Calculations on a (10-1)-oriented surface of monoclinic Mn₂O(BO₃) (space group #14) (outermost layer Mn₂O₃B, subsurface O, from the bulk band edges) with r2SCAN+U yield an EA of 3.75 eV.

Calculations on a (110)-oriented surface of monoclinic Bi(TeO₃)I (space group #14) (outermost layer O, subsurface O (out of TeO₂), Te, TeO (out of TeO₂) and O, from the bulk band edges) with r2SCAN+rVV10 yield an EA of 3.29 eV.

With DFT-r2SCAN, we obtain for a (010)-oriented surface of triclinic ordered Ga₁.₇₅Al₀.₂₅O₃ (space group #2) (outermost layer O, subsurface Ga, O, Ga, 2 O, Ga, O, Ga, O, O and Al, from the bulk band edges) an EA of 4.61 eV.

Calculations on a (001)-oriented surface of triclinic Al₂Si₄O₁₀(O₂) (space group #2) (outermost layer 2 O, subsurface O, from the bulk band edges) with DFT-HSE06 yield an EA of 2.80 eV.

Calculations on a (01-12)-oriented surface of rhombohedral Ca₁₀Al₆Ge₉ (calcium aluminum germanide) (space group #166) (outermost layer Al, subsurface Ge, from the bulk band edges) with DFT-HSE06 yield an EA of 3.24 eV.

With DFT-HSE06, we obtain for the (10-11) surface of Sr6Rh5O15 (space group R32) (ending in half a plane of O over O, from the bulk band edges) an EA of 4.11 eV.

Calculations on the (001) surface of CsBi2Br7 (space group P-1) (ending in Br over Br and Bi, from the bulk band edges) with r2SCAN+rVV10 yield an EA of 3.69 eV.

Calculations on a (111)-oriented surface of triclinic TmWO₄Cl (space group #2) (outermost layer Tm, subsurface O, from the bulk band edges) with DFT-HSE06 (remark: 4f levels left out) yield an EA of 2.81 eV.

Calculations on a (001)-oriented surface of orthorhombic La₃GaOS₅ (space group #62) (outermost layer GaS, subsurface S and La, from the bulk band edges) with DFT-HSE06 yield an EA of 5.04 eV.

With DFT-r2SCAN, we obtain for a (10-14)-oriented surface of rhombohedral Na₂Ta₄O₁₁ (sodium tantalum oxide) (space group #167) (outermost layer O, subsurface Na, from the bulk band edges) an EA of 3.60 eV.

With DFT-r2SCAN, we obtain for a (001)-oriented surface of orthorhombic CaZnO₂ (calcium zinc oxide) (space group #62) (outermost layer O, subsurface Zn, from the bulk band edges) an EA of 4.38 eV.

With DFT-r2SCAN, we obtain for a (103)-oriented surface of PbFCl-type praseodymium oxychloride (outermost layer Cl, subsurface PrO, from the bulk band edges) (remark: 4f levels left out) an EA of 1.40 eV.

With DFT-HSE06, we obtain for a (0001)-oriented surface of hexagonal tungsten diselenide (space group #187) (outermost layer Se, subsurface W, Se, Se, W, Se and Se, from the bulk band edges) an EA of 3.63 eV. In the lab, WSe2 (P63/mmc) shows an electron affinity of 4 eV (n-type).

Calculations on the (10-10) surface of InAl11O17 (space group P63/mmc) (ending in In (out of InAl6O3) over half a plane of O, Al6O3 (out of InAl6O3) and 2 O, from the bulk band edges) with DFT-r2SCAN yield an EA of 1.54 eV.

With DFT-r2SCAN, we obtain for the (111) surface of LaNiBi (space group F-43m) (ending in La over Ni, from the bulk band edges) an EA of 2.04 eV.

Calculations on a (001)-oriented surface of orthorhombic potassium strontium hexanitrocuprate(II) (space group #69) (outermost layer N, subsurface 2 O, from the bulk band edges) with DFT-r2SCAN yield an EA of 4.38 eV.